Computed values

Within DFT (PBEsol), a (111) film of Mg3Cd (about 8 Å thick) (remark: doubtful) is found to have a near-Fermi-level density of states (DOS, window half-width ≈ 0.2 eV) of 0.537 states/eV per atom.
Within SevenNet-l3i5 (machine-learned potential), Ga₃AlAu₂ (Pn-3m) is found to have a bulk modulus of 76 GPa.
Within DFT (PBEsol), the FeB-type hafnium monosilicide (100) surface (17.1 Å thin film) is found to have an electron work function of 2.84 eV.
Within r2SCAN meta-GGA, the PdCoSi₂ (001) surface (P2₁) (9.2 Å thin film) (remark: doubtful: it includes the strain energy of another functional's geometry) is found to have a surface energy σ of 1.27 J m-2.
Within DFT (PBE), a N_O center (site 1 of 2) in titanium orthosilicate (C2) (6.25% N doping, in-plane biaxial strain of +0.5%, (110) orientation (pseudocubic {100})) is found to have a total magnetization of the cell of 1 μB and a largest on-site spin moment of 0.528 μB.
Within HSE06 hybrid DFT, a neutral Ga-on-Se antisite in a sheet of GaSe (36-atom cell) (remark: doubtful) is found to have an electron affinity (EA) of 4.78 eV.
Within DFT (PBE), the GeSiO₄ (100) surface (Cmmm) (6.1 Å thin film) is found to have an electron affinity (EA) of 5.05 eV.
Within DFT (PBEsol), a Cd_In center (site 3 of 3) in AlGa₂In₃N₆ (P3m1) (substitution level 1/9) is found to have a substitution energy of 2.16 eV.